Formula  Symmetry  Method  Density of states at the Fermi level [per eV per atom]
Mn2FeGa3  #64  r2SCAN  0.28
NiB  #19  r2SCAN  0.42
LaNi2Zn2  #139  r2SCAN  0.55
V3PtN  #47  r2SCAN  0.49
Sc6Ru5Rh  #71  r2SCAN  0.58
Ni2Pd  #62  r2SCAN  1.04
Fe10GaAl5  #97  r2SCAN  0.45
LiYCu2P2  #164  r2SCAN  0.052